Computed values

Within transition-state theory with Eckart tunneling on ωB97M-V//ωB97X-D3(BJ), the gas-phase ligand exchange Ti(CH3)2Cp2 + SiH2Cl2 → Ti(CH3)Cp2Cl + SiH2ClCH3 (remark: not checked against measurements; part of the path wasn't followed, so the barrier may be higher) is found to have a log₁₀ reaction probability per collision (100 °C, high-pressure limit) of -13.5, a log₁₀ reaction probability per collision (200 °C, high-pressure limit) of -12.0, a log₁₀ reaction probability per collision (300 °C, high-pressure limit) of -11.0 and a log₁₀ reaction probability per collision (400 °C, high-pressure limit) of -10.3. Within transition-state theory with Eckart tunneling on ωB97M-V//ωB97X-D3(BJ), the gas-phase ligand exchange Ni(dmap)2 + Si2H6 → NiH(dmap) + CH3N(CH3)CH2CH(CH3)OSiH2SiH3 (dmap: 1-dimethylamino-2-propoxide) (remark: not checked against measurements; needs a change of spin, so may be far slower; a path in another spin may be far faster) is found to have a log10 of the fraction of collisions that react via the triplet pathway at 100 °C in the high-pressure limit of -7.9, a log10 of the fraction of collisions that react via the triplet pathway at 200 °C in the high-pressure limit of -6.3, a log10 of the fraction of collisions that react via the triplet pathway at 300 °C in the high-pressure limit of -6.1 and a log10 of the fraction of collisions that react via the triplet pathway at 400 °C in the high-pressure limit of -6.0. the gas-phase ligand exchange SiH2Cl2 + SiH4 → SiH3Cl + SiH3Cl was studied in transition-state theory with Eckart tunneling on ωB97M-V//ωB97X-D3(BJ) (remark: not checked against measurements), where its log₁₀ reaction probability per collision (100 °C, high-pressure limit) equals -28.3, its log₁₀ reaction probability per collision (200 °C, high-pressure limit) equals -23.0, its log₁₀ reaction probability per collision (300 °C, high-pressure limit) equals -19.6 and its log₁₀ reaction probability per collision (400 °C, high-pressure limit) equals -17.1. Within transition-state theory with Eckart tunneling on ωB97M-V//ωB97X-D3(BJ), the oxidative addition reaction IrH(PF3)3 + NH3 → IrH2(NH2)(PF3)3 in the gas phase (remark: this method missed its lab check on rates; in ωB97M-V at 300 °C it's limited by the product's own Gibbs energy, so only an upper bound; a species has a lower, rearranged form; needs a change of spin, so may be far slower; may be far slower at low pressure; strong spin-orbit coupling is left out; the path may end in a higher isomer of the product; a species is a high-lying triplet, not what would really form) is found to have a log10 per-collision reaction probability (singlet PES, HPL, 100 °C) of -37.7, a log10 per-collision reaction probability (singlet PES, HPL, 200 °C) of -30.5, a log10 per-collision reaction probability (singlet PES, HPL, 300 °C) of -25.8 and a log10 per-collision reaction probability (singlet PES, HPL, 400 °C) of -22.4. the gas-phase protolysis MoOCl4 + CH3C(O)OH → MoO(CH3C(O)O)Cl3 + HCl was studied in transition-state theory with Eckart tunneling on ωB97M-V//ωB97X-D3(BJ) (remark: this method missed its lab check on rates; overstated, as the saddle lies below the reactants), where its log₁₀ reaction probability per collision (100 °C, high-pressure limit) equals -3.3, its log₁₀ reaction probability per collision (200 °C, high-pressure limit) equals -3.7, its log₁₀ reaction probability per collision (300 °C, high-pressure limit) equals -4.0 and its log₁₀ reaction probability per collision (400 °C, high-pressure limit) equals -4.1. Within transition-state theory with Eckart tunneling on ωB97M-V//ωB97X-D3(BJ), the insertion VCl4(g) + SiF2(g) → V(SiClF2)Cl3(g) (remark: this method missed its lab check on rates; overstated, as the saddle lies below the reactants; may be far slower at low pressure) is found to have a log₁₀ reaction probability per collision (100 °C, high-pressure limit) of -4.0, a log₁₀ reaction probability per collision (200 °C, high-pressure limit) of -4.1, a log₁₀ reaction probability per collision (300 °C, high-pressure limit) of -4.2 and a log₁₀ reaction probability per collision (400 °C, high-pressure limit) of -4.2. the gas-phase oxygen atom transfer reaction Ru(CO)3 + N2O → RuO(CO)3 + N2 was studied in transition-state theory with Eckart tunneling on ωB97M-V//ωB97X-D3(BJ) (remark: this method missed its lab check on rates; spin-contaminated; overstated, as the saddle lies below the reactants; a far lower saddle may exist), where its log₁₀ reaction probability per collision (100 °C, high-pressure limit) equals -3.6, its log₁₀ reaction probability per collision (200 °C, high-pressure limit) equals -3.8, its log₁₀ reaction probability per collision (300 °C, high-pressure limit) equals -3.9 and its log₁₀ reaction probability per collision (400 °C, high-pressure limit) equals -3.9. Within transition-state theory with Eckart tunneling on ωB97M-V//ωB97X-D3(BJ), the gas-phase insertion Ru(CH3)Cp(CO)2 + SiF2 → Ru(SiF2CH3)Cp(CO)2 (remark: this method missed its lab check on rates; one step's saddle wasn't found in DFT; may be far slower at low pressure) is found to have a log₁₀ reaction probability per collision (100 °C, high-pressure limit) of -17.6, a log₁₀ reaction probability per collision (200 °C, high-pressure limit) of -15.0, a log₁₀ reaction probability per collision (300 °C, high-pressure limit) of -13.3 and a log₁₀ reaction probability per collision (400 °C, high-pressure limit) of -12.1. Within transition-state theory with Eckart tunneling on ωB97M-V//ωB97X-D3(BJ), the gas-phase abstraction Hf(N(CH3)2)3Cp + CH3 → Hf(CH3NCH2)(N(CH3)2)2Cp + CH4 (remark: not checked against measurements) is found to have a log₁₀ reaction probability per collision (100 °C, high-pressure limit) of -8.5, a log₁₀ reaction probability per collision (200 °C, high-pressure limit) of -7.7, a log₁₀ reaction probability per collision (300 °C, high-pressure limit) of -7.2 and a log₁₀ reaction probability per collision (400 °C, high-pressure limit) of -6.7. the gas-phase ligand substitution of Nb(CH3O)5 with SiH3N(CH3)2, giving Nb(N(CH3)2)(CH3O)4 and releasing SiH3OCH3 was studied in transition-state theory with Eckart tunneling on ωB97M-V//ωB97X-D3(BJ) (remark: not checked against measurements; overstated, as the saddle lies below the reactants), where its log₁₀ reaction probability per collision (100 °C, high-pressure limit) equals -6.3, its log₁₀ reaction probability per collision (200 °C, high-pressure limit) equals -6.5, its log₁₀ reaction probability per collision (300 °C, high-pressure limit) equals -6.7 and its log₁₀ reaction probability per collision (400 °C, high-pressure limit) equals -6.7. the gas-phase ligand exchange Sc(Me-amd)3 + BH3 → ScH(Me-amd)2 + BH2N(C(CH3)(NCH3))(CH3) (Me-amd: N,N'-dimethylacetamidinate) was studied in transition-state theory with Eckart tunneling on ωB97M-V//ωB97X-D3(BJ) (remark: not checked against measurements; a lower saddle may exist; overstated, as the saddle lies below the reactants; the pair may be trapped as a complex), where its log₁₀ reaction probability per collision (100 °C, high-pressure limit) equals -5.1, its log₁₀ reaction probability per collision (200 °C, high-pressure limit) equals -4.8, its log₁₀ reaction probability per collision (300 °C, high-pressure limit) equals -4.8 and its log₁₀ reaction probability per collision (400 °C, high-pressure limit) equals -4.7. Within transition-state theory with Eckart tunneling on ωB97M-V//ωB97X-D3(BJ), the gas-phase elimination of N,N'-dimethylacetamidine from Ir(Me-amd)(CO)2 + HCl, forming IrCl(CO)2 (HMe-amd: N,N'-dimethylacetamidine, Me-amd: N,N'-dimethylacetamidinate) (remark: this method missed its lab check on rates; overstated, as the saddle lies below the reactants; the pair may be trapped as a complex) is found to have a log₁₀ reaction probability per collision (100 °C, high-pressure limit) of -7.2, a log₁₀ reaction probability per collision (200 °C, high-pressure limit) of -5.3, a log₁₀ reaction probability per collision (300 °C, high-pressure limit) of -5.0 and a log₁₀ reaction probability per collision (400 °C, high-pressure limit) of -4.9.